ZrSiC2 (space group P63mc, No. 186) was studied in optB88-vdW, where its mean electron mass equals 0.50 m_e. GeSn2N4 (space group P21/m, No. 11) was studied in DFT-PBEsol, where its mean electron mass equals 0.11 m_e. Within r2SCAN+rVV10, B2Se3 (space group R-3c, No. 167) is found to have a mean electron mass of 0.33 m_e. Within PW91, Sr2TiSnO6 (space group Pmm2) (at 5 GPa) is found to have a mean electron mass of 0.84 m_e. Cs2PtBr6 (space group Fm-3m) was studied in DFT-PBEsol, where its mean electron mass equals 0.50 m_e. Within DFT-PBE, Ba3Zr2TiO9 (barium zirconium titanium oxide) (space group P-3m1, No. 164) is found to have a mean electron mass of 0.66 m_e. In2Ga2P3As (space group R3m) (+3% uniaxial strain along [0001], other dimensions held) was studied in rSCAN, where its mean electron mass equals 0.05 m_e. Within DFT-PBE, Li2PbMgP2O8 (space group P-3) (remark: doubtful) is found to have a mean electron mass of 0.72 m_e.